First-principles data

GGA-PBE predicts that a neutral vacant oxygen site in 2H-GaCuO₂ (space group P6₃/mmc, hexagonal) (32-atom supercell, elemental reference states) has a formation energy of 4.36 eV.
PBE+D4 gives a neutral Ga vacancy (site 2 of 3) in Ga3Al3PSb5 (space group P3m1) (36-atom cell, from the pure elements) (remark: doubtful) a formation energy of 1.79 eV.
MACE-MPA-0 (machine-learned potential) predicts that a neutral vacant tantalum site (site 1 of 3) in ordered Ta₀.₇₅Nb₀.₂₅S₂ (space group Pmm2, orthorhombic) (24-atom supercell, elemental reference states) (remark: doubtful: it includes the strain energy of another functional's geometry) has a formation energy of 5.52 eV.
GGA-PBEsol gives a neutral vacant strontium site in SrSnP (space group P4/nmm, tetragonal) (24-atom supercell, elemental reference states) a formation energy of 4.38 eV.
PET-OMAD-S (machine-learned potential) gives a neutral vacant nitrogen site (site 1 of 3) in In₃AlN₃P (space group Pm, monoclinic) (32-atom supercell, elemental reference states) a formation energy of 1.66 eV.
SevenNet-0 (machine-learned potential) predicts that a neutral vacant fluorine site (6-fold site) in Cs₂NaBiF₆ (space group P4/mmm, tetragonal) (30-atom supercell, elemental reference states) has a formation energy of 3.14 eV.
MACE-MPA-0+D3(BJ) (machine-learned potential) predicts that a neutral vacant lanthanum site (site 1 of 3) in La₄Se₃O₄ (space group Amm2, orthorhombic) (33-atom supercell, elemental reference states) has a formation energy of 9.05 eV.
optB88-vdW gives a neutral Hf vacancy in HfSSe (space group P3m1) (27-atom cell, from the pure elements) (remark: doubtful: it includes the strain energy of another functional's geometry) a formation energy of 7.50 eV.